Calculated properties

| formula | system | functional | remark | bulk-to-segregation-site energy difference for the solute, substitutional in bulk IrAl as reference (negative = exothermic segregation) [eV] |
|---|---|---|---|---|
| P_Ir substitutional defect at the coincidence interface between IrAl(110) and O-terminated SiO₂(0001) (α-quartz) | solute replacing Ir, d = 1.6 Å from the interface plane, solute density 1/1.27 nm⁻², coincidence cell 10:6, twist 0°, ε(SiO₂) = 1.4%, -0.6% | r2SCAN meta-GGA | not checked against measurements; an idealized interface, with no sites tried inside the SiO2; the partner has distorted; the host has moments that may be an artifact | -4.02 |